Ru2PtGa3 in Cmmm
functional: DFT-r2SCAN
nearest neighbours (Ru–Ga): 2.57 Å
nearest neighbours (Pt–Ga): 2.61 Å

Ca3Rh6Si5 in Pmmn, #59
functional: DFT-r2SCAN
nearest neighbours (Rh–Si): 2.29 Å
nearest neighbours (Ca–Si): 2.88 Å
nearest neighbours (Ca–Rh): 2.97 Å

V4FeRh in P4/mmm, #123
functional: DFT-r2SCAN
nearest neighbours (V–Fe): 2.55 Å
nearest neighbours (V–V): 2.57 Å
nearest neighbours (V–Rh): 2.62 Å

Na6MgF8 in Fm-3m, #225
functional: DFT-r2SCAN
nearest neighbours (Mg–F): 1.99 Å
nearest neighbours (Na–F): 2.29 Å

C12H10N10Zn in P-1
functional: r²SCAN+rVV10
nearest neighbours (C–H): 1.07 Å
nearest neighbours (N–N): 1.15 Å
nearest neighbours (C–N): 1.32 Å
nearest neighbours (C–C): 1.36 Å
nearest neighbours (Zn–N): 1.95 Å

K3MnH5 in I4/mcm, #140
functional: DFT-r2SCAN
nearest neighbours (Mn–H): 1.76 Å
nearest neighbours (K–H): 2.71 Å

Zr2Te in C2/m
functional: r²SCAN+rVV10
nearest neighbours (Zr–Te): 2.91 Å
nearest neighbours (Zr–Zr): 3.05 Å

C9H8F7NSi in P-1, #2
functional: r²SCAN+rVV10
nearest neighbours (H–C): 1.09 Å
nearest neighbours (C–F): 1.32 Å
nearest neighbours (C–C): 1.39 Å
nearest neighbours (N–C): 1.46 Å
nearest neighbours (Si–F): 1.59 Å